Simulation summary

Compound & Symmetry & Case & Theory & Remark & Result & experiment \\
\hline
tetragonal ClHg₂I & I4mm & +1% axial strain in the [110] direction & DFT (LDA) & - & softest optical mode frequency at q = 0 (negative if unstable) 23.70 1/cm & - \\
TaNb2P3 & Imm2 & - & DFT (PBEsol) & - & distance from P to its farthest first-shell neighbor 2.525 Å & - \\
cubic GeTa & F4̄3m & - & DFT (PBE) & - & density of states within about 0.2 eV of the Fermi energy 0.846 states/eV per atom; mean Fermi velocity ⟨v_F⟩ 3.674 10⁵ m/s & - \\
trigonal MoSeTe & P3̄m1 & - & rVV10 & - & lattice parameter along the a axis 3.477 Å; c lattice constant 13.70 Å; mass density 7.007 g/cm3; average nearest-neighbor distance 2.642 Å & - \\
SnO2 & P3121 & at 5 GPa & PW91 & - & calculated minimum direct band gap 1.254 eV & SnO2 (P42/mnm) at ambient pressure: band gap 3.6 eV (bulk) \\
trigonal Ga₂O₆ScY & P3̄m1 & - & SevenNet-0 (machine-learned potential) & - & formation enthalpy -2.72 eV atom⁻¹ & - \\
L12 Cu₃Pd & Pm3̄m & - & DFT (PBE) & doubtful & mean Fermi velocity ⟨v_F⟩ 6.267 10⁵ m/s & - \\
Sc3In2Al3N8 & Cm & - & DFT (r2SCAN) & - & formation enthalpy -1.23 eV atom⁻¹ & - \\
trigonal N₃Nb₂V & P3̄m1 & - & PW91 & - & calculated electronic band gap 0.00 eV & - \\
Ta4Ge3C & P-43m & - & LAK & - & density of states within about 0.2 eV of the Fermi energy 0.433 states/eV per atom & - \\
monoclinic CuH₂KO₂ & C2 & under 5 GPa pressure & PW91 & doubtful & m_h* (harmonic average over directions) 3.760 m_e & - \\
tetragonal Fe₆GaSn & P4/mmm & under 10 GPa pressure & DFT (PBEsol) & - & cell volume per atom 11.8 Å3/atom & - \\